First-principles data

DFT-r2SCAN run on tetragonal Ca3 Hf1 Pt4 (space group P4/mmm, No. 123) finished: bulk modulus B0 = 92 GPa
DFT-r2SCAN run on orthorhombic Li1 O4 Pd2 (space group Imma, No. 74) finished: mean Bader effective charge QB of Li = 0.91 e, mean Bader effective charge QB of Pd = 1.38 e, mean Bader effective charge QB of O = -0.92 e
r2SCAN+rVV10 run on RbAgPaTe3 (space group P21/m) finished: conduction-band effective mass = 23.00 m_0
r2SCAN+U run on rhombohedral La2 Ni1 O6 Os1 (space group R-3, No. 148) finished: in-plane electron effective mass m*ab = 2.4 m_0, electron effective mass along the c axis = 2.1 m_0
DFT-r2SCAN run on cubic In2 N1 Zr6 (space group Fm-3m, No. 225) finished: wavelength at the reflectance minimum = 670 nm, reflectivity at the dip wavelength = 42 %
r2SCAN+rVV10 run on Ra2NiSb2 (space group C2/m) finished: ⟨ε2^inter⟩ (800–2500 nm) = 10
DFT-r2SCAN run on TiHg2Cd (space group P4/mmm) finished: volume scaling exponent of the magnetic moment = 2.27, bulk modulus B = 78.0 GPa
DFT-r2SCAN run on tetragonal As2 Hf1 Rh7 (space group I4/mmm, No. 139) finished: per-atom electron population of the occupied Hf(5d) states = 2.8, centre of gravity of the occupied Hf 5d states with respect to the Fermi energy = -2.78 eV, per-atom electron population of the occupied Rh(4d) states = 8.3, centre of gravity of the occupied Rh 4d states with respect to the Fermi energy = -2.56 eV, per-atom electron population of the occupied As(4s) states = 1.5, centre of gravity of the occupied As 4s states with respect to the Fermi energy = -12.70 eV